Calculated properties

silicon-I, Cl interstitial, charge 0, spin 1/2, about C2 symmetry, nucleus: Si with 1 Cl at 2.17 Å and 3 Si at 2.31 to 2.37 Å, with the most spin, mean of 2 alike by DD-PBE0 on HSE06 geometries (remark: the cell is far too small for this state; sensitive to the k-mesh; the isotropic part lacks core polarization) → isotropic ²⁹Si hyperfine parameter A_iso -66.7 MHz, ²⁹Si anisotropic hyperfine parameter b (with A∥ = a + 2b) -6.18 MHz
monoclinic hafnium oxide, W substituting for Hf paired with a Hf vacancy, spin state with total moment 1 μB for defect charge +1 and 0 μB for defect charge 0, metastable form of the defect at charge 0 by DFT-r2SCAN (remark: one charge is never the lowest (negative U); from an extrapolated curve; such values missed their lab check) → Franck–Condon energy EFC in final charge state +1, from the ground-state geometry of initial charge state 0 1.21 eV, HR factor, q = +1, starting at the q = 0 geometry 46